Calculated properties

crystal; symmetry; system; method; result
tetragonal SrTiPt2Ga; I-4m2; -; vdW-DF3-opt1; density of electronic states g(E) within roughly 0.2 eV on either side of the Fermi level 1.012 states/eV per atom
tetragonal BaCuSn3; I4mm; -; DFT (LDA); density of electronic states g(E) within roughly 0.2 eV on either side of the Fermi level 0.291 states/eV per atom
monoclinic Sr2O5I; C2; -; r²SCAN+D3(BJ)-ATM; density of electronic states g(E) within roughly 0.2 eV on either side of the Fermi level 0.436 states/eV per atom
tetragonal BaCdCuAs2; I-4m2; -; r²SCAN+SOC; density of electronic states g(E) within roughly 0.2 eV on either side of the Fermi level 0.432 states/eV per atom
cubic Mg6Ga2N; Fm-3m; -; MS0; density of electronic states g(E) within roughly 0.2 eV on either side of the Fermi level 0.425 states/eV per atom
hexagonal ScTi3; P63/mmc; -; BEEF-vdW; density of electronic states g(E) within roughly 0.2 eV on either side of the Fermi level 1.046 states/eV per atom
MgZnIn; F-43m; on the lattice of MgAuIn; DFT-HSE06; "density of electronic states g(E) within roughly 0.2 eV on either side of the Fermi level 0.299 states/eV per atom; ⟨vF⟩ 12.34 10⁵ m/s"
cubic gold; Fm-3m; +1.5% [001] uniaxial strain; DFT-HSE06; "density of electronic states g(E) within roughly 0.2 eV on either side of the Fermi level 0.235 states/eV per atom; ⟨vF⟩ 16.33 10⁵ m/s; E_strain 0.689 meV per atom; longitudinal stress in uniaxial tension (+) or compression (−) 0.554 GPa"
orthorhombic MgPt5; Cmmm; +0.75% [100] uniaxial strain; mBEEF; density of electronic states g(E) within roughly 0.2 eV on either side of the Fermi level 0.737 states/eV per atom
hexagonal Nb4TaC2N3; P-6m2; -; AM05; density of electronic states g(E) within roughly 0.2 eV on either side of the Fermi level 0.428 states/eV per atom
hexagonal W4VN5; P-6m2; -; DFT-HSE06; density of electronic states g(E) within roughly 0.2 eV on either side of the Fermi level 0.337 states/eV per atom
tetragonal Mg3Hg2O5; I4/mmm; -; DFT-r2SCAN; density of electronic states g(E) within roughly 0.2 eV on either side of the Fermi level 0.088 states/eV per atom
tetragonal SrAgLiGe2; I-4m2; -; optPBE-vdW; density of electronic states g(E) within roughly 0.2 eV on either side of the Fermi level 0.352 states/eV per atom
tetragonal Cs2IrClBr5; I4mm; -; DFT-PBEsol; "density of electronic states g(E) within roughly 0.2 eV on either side of the Fermi level 0.808 states/eV per atom; spin polarization near the Fermi level -63.96 %; Voigt–Reuss–Hill shear modulus 5.88 GPa; Hill Young's modulus EH 15.12 GPa; elastic modulus C11 21.05 GPa; elastic modulus C12 4.80 GPa"
tetragonal TiAgAl6; P4/mmm; using the TiCuAl6 cell parameters; DFT-HSE06; density of electronic states g(E) within roughly 0.2 eV on either side of the Fermi level 0.463 states/eV per atom
cubic LiZnSn; F-43m; -; rev-vdW-DF2; "density of electronic states g(E) within roughly 0.2 eV on either side of the Fermi level 0.388 states/eV per atom; ⟨vF⟩ 11.07 10⁵ m/s"
tetragonal ScMgPt2Al; I-4m2; -; optPBE-vdW; density of electronic states g(E) within roughly 0.2 eV on either side of the Fermi level 0.557 states/eV per atom
HfPt2Ga; P63/mmc; +1.5% biaxial strain in the (11-20) plane; DFT (LDA); density of electronic states g(E) within roughly 0.2 eV on either side of the Fermi level 0.441 states/eV per atom
hexagonal HfZr2; P-62m; -; r²SCAN+rVV10; density of electronic states g(E) within roughly 0.2 eV on either side of the Fermi level 0.793 states/eV per atom
tetragonal LaCo2Al2B; P4/mmm; -; DFT-HSE06; "density of electronic states g(E) within roughly 0.2 eV on either side of the Fermi level 0.381 states/eV per atom; spin polarization near the Fermi level 23.82 %; largest on-site spin moment 1.018 μB"
CGe4Si; P3m1; -; MS2; density of electronic states g(E) within roughly 0.2 eV on either side of the Fermi level 0.075 states/eV per atom
tetragonal Au4Ni3; I4/mmm; -; DFT-PBEsol; "density of electronic states g(E) within roughly 0.2 eV on either side of the Fermi level 0.916 states/eV per atom; spin polarization near the Fermi level -36.93 %; Voigt–Reuss–Hill shear modulus 37.86 GPa; Hill Young's modulus EH 106.5 GPa; elastic modulus C11 228.4 GPa; elastic modulus C12 167.6 GPa"
monoclinic TaHf2Mo3Al2; C2; -; optB88-vdW; density of electronic states g(E) within roughly 0.2 eV on either side of the Fermi level 1.109 states/eV per atom
tetragonal InBSb2; P-4m2; -2% [100] uniaxial strain; DFT-r2SCAN; "density of electronic states g(E) within roughly 0.2 eV on either side of the Fermi level 0.092 states/eV per atom; E_strain 2.826 meV per atom; longitudinal stress in uniaxial tension (+) or compression (−) -1.655 GPa"